DFT results

According to r2SCAN meta-GGA, N21Na6Zr14 (P-3, no. 147) has an E_f of -1.56 eV per atom.

According to r2SCAN meta-GGA, Pb3Bi24ThTe20Se5S3 (Cm) has an E_f of -0.34 eV per atom.

At the r²SCAN+rVV10 level, Bi4Pb3Rh3 (I4/mcm, no. 140) shows an E_f of -0.11 eV per atom.

According to r²SCAN+rVV10, YGaF6 (R-3) has an E_f of -3.68 eV per atom.